DFT results

compound; symmetry; method; result
La2Ir3Ge; R-3m, rhombohedral; DFT (r2SCAN); volume 19.1 Å³ per atom
Cs2TlCd2Br7; I4/mmm, tetragonal; r²SCAN+rVV10; "mean Bader charge (Cs) 0.85 e; mean Bader charge (Tl) 0.78 e; mean Bader charge (Cd) 1.09 e; mean Bader charge (Br) -0.67 e"
YIrB4; I4/mmm, tetragonal; DFT (r2SCAN); "interband ε2 (0.5 eV) 18; interband ε2 (0.75 eV) 21; interband ε2 (1 eV) 14; interband ε2 (1.25 eV) 14; interband ε2 (1.5 eV) 12; interband ε2 (2 eV) 14"
C16H6F10N2; P-1, triclinic; r²SCAN+rVV10; "mean Bader basin volume (C) 8.0 Å³; mean Bader basin volume (H) 6.1 Å³; mean Bader basin volume (N) 15.0 Å³; mean Bader basin volume (F) 15.2 Å³"
KNpSn2Cl8; P-1, triclinic; r²SCAN+rVV10 shifted to the HSE06 gap; "refractive index at 589 nm (at 26° from a) 1.86; refractive index at 589 nm (at 48° from b) 1.90; refractive index at 589 nm (at 39° from c) 1.92"
Hf2ZrNi3PdAs4; Pm, monoclinic; DFT (r2SCAN); "plasma frequency 0.98 eV; rms Fermi velocity 2.17 ×10⁵ m/s; resistivity times mean free path 118 ×10⁻¹⁶ Ω m²; lowest plasma frequency 0.70 eV; highest plasma frequency 1.17 eV; resistivity times mean free path along best axis 78.3 ×10⁻¹⁶ Ω m²"
alpha-GdB3O6; -; DFT (r2SCAN); "elastic constant (C44) 96.5 GPa; elastic constant (C55) 97.2 GPa; elastic constant (C66) 40.4 GPa; elastic constant (C15) 40.4 GPa; elastic constant (C25) 27.5 GPa; elastic constant (C35) 43.1 GPa"
Li2Ni2PtO6; C2/m, monoclinic; r²SCAN+U; "quadrupole coupling size (Ni) 13.3 MHz; highest NQR line (Ni) 6.83 MHz"